Simulation summary

r2SCAN ΔSCF on r2SCAN+rVV10 geometries run on hydroxylated m-HfO₂(1̄11) with terminal and bridging OH coverages of 2.3 and 2.3 nm⁻², surface Hf atom (bonded to 5 O, and to O of the adsorbate; 1.6 Å below the adsorbate-free surface's top heavy atom) beside intact adsorbed CF3COOH, surface coverage 0.76 nm⁻² (remark: its lab check passed, but had no case like this; at best metastable, as a reacted form is lower; a bond of the surface opens; less sure for a transition metal in a compound) finished: Hf 4f7/2 BE shift from the substrate signal = -0.05 eV, Hf 4f7/2 XPS shift due to initial-state effects, measured from the substrate's own peak = -0.27 eV, final-state contribution to the Hf 4f7/2 core-level shift relative to the substrate peak = 0.22 eV